Calculated properties

| Crystal | Case | Theory | Remark | Energy of the transition state less that on the clean surface, both relative to the gas [eV] |
|---|---|---|---|---|
| reaction (CH3)2NNH2* → N(CH3)2* + NH2* on Ir(111) precovered with 1.9 (MeCp) per nm² | A = 1.61 nm² | RPBE//rev-vdW-DF2 | the clean surface's cell may differ in width | 0.89 |
| HCHO* decomposition to HCO* and H* on the (110) face of molybdenum carrying 2.3 acetylacetonate groups per square nanometer | 1.75 nm² cell, acac: acetylacetonate | RPBE//rev-vdW-DF2 | the layer has a lower arrangement that the search missed; the clean surface's cell may differ in width | 0.47 |
| the reaction SiH(CH3)3* → Si(CH3)3* + H* on Ru(0001) precovered with 5.9 CH3 per nm² | 1.02 nm² cell | r²SCAN+rVV10//rev-vdW-DF2 | the same calculation in rev-vdW-DF2 missed its lab check on clean surfaces' barriers; the clean surface's value is doubtful | 0.02 |
| reaction Rh(acac)(cod)* → Rh(CH3C(O)CHC(CH2)O)(cod)* + H* on Rh(211) precovered with 5.6 Al per nm² | 1.78 nm² cell, acac: acetylacetonate, cod: 1,5-cyclooctadiene | optB88-vdW//rev-vdW-DF2 | the same calculation in rev-vdW-DF2 missed its lab check on clean surfaces' barriers; the clean surface was searched harder than the layer | 0.20 |